{"formula": "C9H8N2O7", "sg": "Fdd2", "xc": "r2SCAN with spin–orbit coupling", "r2SCAN gap with the coupling [eV]": 4.65}
{"formula": "Li₂TiN₂", "sg": "P-3m1, trigonal", "xc": "r2SCAN with spin–orbit coupling", "r2SCAN gap with the coupling [eV]": 1.17}
{"formula": "RbTcO2F4", "sg": "P-421m", "xc": "r2SCAN with spin–orbit coupling", "r2SCAN gap with the coupling [eV]": 2.92}
{"formula": "Cs₂KLuAs₂", "sg": "Ibam, orthorhombic", "xc": "r2SCAN with spin–orbit coupling", "r2SCAN gap with the coupling [eV]": 1.62}
{"formula": "LiBr₇", "sg": "P-1, triclinic", "xc": "r2SCAN with spin–orbit coupling", "r2SCAN gap with the coupling [eV]": 1.46}
{"formula": "Rb4I3Br", "sg": "Cmmm", "xc": "r2SCAN with spin–orbit coupling", "r2SCAN gap with the coupling [eV]": 4.18}
{"formula": "Fr₄CdBi₂", "sg": "R-3m, rhombohedral", "xc": "r2SCAN with spin–orbit coupling", "r2SCAN gap with the coupling [eV]": 0.27}
{"formula": "C₁₃H₁₇N₇O", "sg": "P-1, triclinic", "xc": "r2SCAN with spin–orbit coupling", "r2SCAN gap with the coupling [eV]": 3.28}
{"formula": "thortveitite-type indium digermanate", "sg": "C2/m, monoclinic", "xc": "r2SCAN with spin–orbit coupling", "r2SCAN gap with the coupling [eV]": 2.75, "experimental value": "band gap = 4.43 eV"}
{"formula": "C16H10ClNO2", "sg": "P-1", "xc": "r2SCAN with spin–orbit coupling", "r2SCAN gap with the coupling [eV]": 2.68}
{"formula": "Cs₂NaAg₃F₁₂", "sg": "R-3, rhombohedral", "xc": "r2SCAN with spin–orbit coupling", "r2SCAN gap with the coupling [eV]": 2.20}
{"formula": "SrYAgSe₂S", "sg": "Cmcm, orthorhombic", "xc": "r2SCAN with spin–orbit coupling", "r2SCAN gap with the coupling [eV]": 1.79}
{"formula": "Rb₂NaIn₃Br₆", "sg": "C2/m, monoclinic", "xc": "r2SCAN with spin–orbit coupling", "r2SCAN gap with the coupling [eV]": 2.78}
{"formula": "BaSr₅S₆", "sg": "C2/m, monoclinic", "xc": "r2SCAN with spin–orbit coupling", "r2SCAN gap with the coupling [eV]": 2.78}
{"formula": "Cs2KBP2", "sg": "C2/m", "xc": "r2SCAN with spin–orbit coupling", "r2SCAN gap with the coupling [eV]": 2.25}
{"formula": "C₁₄H₁₄N₄O₂", "sg": "P-1, triclinic", "xc": "r2SCAN with spin–orbit coupling", "r2SCAN gap with the coupling [eV]": 4.02}
{"formula": "Rb₂ZnSeS", "sg": "P2₁/m, monoclinic", "xc": "r2SCAN with spin–orbit coupling", "r2SCAN gap with the coupling [eV]": 1.69}
{"formula": "rock-salt BaSe", "sg": "Fm-3m", "xc": "r2SCAN with spin–orbit coupling", "r2SCAN gap with the coupling [eV]": 2.23, "experimental value": "band gap = 3.42 eV (NaCl type, single crystal, 2 K, indirect, X conduction band to Gamma valence band)"}
{"formula": "SnP2O6", "sg": "Pbca", "xc": "r2SCAN with spin–orbit coupling", "r2SCAN gap with the coupling [eV]": 4.13}
{"formula": "La₆RuBr₁₀", "sg": "P-1, triclinic", "xc": "r2SCAN with spin–orbit coupling", "r2SCAN gap with the coupling [eV]": 0.36}
{"formula": "K₃ZrSe₃", "sg": "C2/m, monoclinic", "xc": "r2SCAN with spin–orbit coupling", "r2SCAN gap with the coupling [eV]": 0.68}
{"formula": "C₁₆H₁₂N₂S₄", "sg": "P-1, triclinic", "xc": "r2SCAN with spin–orbit coupling", "r2SCAN gap with the coupling [eV]": 2.84}
{"formula": "SrNbVO₆", "sg": "P3, trigonal", "xc": "r2SCAN with spin–orbit coupling", "r2SCAN gap with the coupling [eV]": 3.23}
{"formula": "tetrachloromethane-III", "xc": "r2SCAN with spin–orbit coupling", "r2SCAN gap with the coupling [eV]": 4.62}